First-principles data

At the r2SCAN+U level, Ni$_{15}$Ti$_{4}$O$_{24}$ (P$\bar{3}$m1, #164) (remark: without scattering by spins) shows a lattice thermal conductivity along the a axis at room temperature from the Boltzmann transport equation with r2SCAN+U of 15.81 W/m·K, a b-axis lattice thermal conductivity κ$_{l}$ at room temperature from Boltzmann transport theory at the r²SCAN+U level of 15.81 W/m·K, a κ$_{ph}$ ∥ c (300 K, BTE, r2SCAN with Hubbard U) of 14.69 W/m·K, a lattice thermal conductivity along the most conductive direction at room temperature (BTE, r2SCAN+U) of 15.81 W/m·K and an average lattice thermal conductivity of the isotopically pure crystal at room temperature (BTE, r2SCAN+U) of 15.81 W/m·K. At the r2SCAN+U level, V$_{3}$Si$_{2}$O$_{8}$ (Pc, #7) (remark: without scattering by spins) shows a lattice thermal conductivity along the a axis at room temperature from the Boltzmann transport equation with r2SCAN+U of 14.86 W/m·K, a b-axis lattice thermal conductivity κ$_{l}$ at room temperature from Boltzmann transport theory at the r²SCAN+U level of 14.59 W/m·K, a κ$_{ph}$ ∥ c (300 K, BTE, r2SCAN with Hubbard U) of 14.71 W/m·K, a lattice thermal conductivity along the most conductive direction at room temperature (BTE, r2SCAN+U) of 14.93 W/m·K and an average lattice thermal conductivity of the isotopically pure crystal at room temperature (BTE, r2SCAN+U) of 14.66 W/m·K. At the r2SCAN+U level, Cu$_{2}$V$_{2}$O$_{7}$ (P$\bar{1}$, #2) (remark: without scattering by spins) shows a lattice thermal conductivity along the a axis at room temperature from the Boltzmann transport equation with r2SCAN+U of 3.25 W/m·K, a b-axis lattice thermal conductivity κ$_{l}$ at room temperature from Boltzmann transport theory at the r²SCAN+U level of 2.23 W/m·K, a κ$_{ph}$ ∥ c (300 K, BTE, r2SCAN with Hubbard U) of 2.59 W/m·K, a lattice thermal conductivity along the most conductive direction at room temperature (BTE, r2SCAN+U) of 3.74 W/m·K and an average lattice thermal conductivity of the isotopically pure crystal at room temperature (BTE, r2SCAN+U) of 2.78 W/m·K. At the r2SCAN+U level, MgNiMnF$_{6}$ (P2$_{1}$/c, #14) (remark: without scattering by spins) shows a lattice thermal conductivity along the a axis at room temperature from the Boltzmann transport equation with r2SCAN+U of 5.96 W/m·K, a b-axis lattice thermal conductivity κ$_{l}$ at room temperature from Boltzmann transport theory at the r²SCAN+U level of 4.38 W/m·K, a κ$_{ph}$ ∥ c (300 K, BTE, r2SCAN with Hubbard U) of 5.73 W/m·K, a lattice thermal conductivity along the most conductive direction at room temperature (BTE, r2SCAN+U) of 5.98 W/m·K and an average lattice thermal conductivity of the isotopically pure crystal at room temperature (BTE, r2SCAN+U) of 5.37 W/m·K.